When Cs2FeF6 (space group I4/mmm) is calculated with PBE, the volume is 21.1 Å³/atom.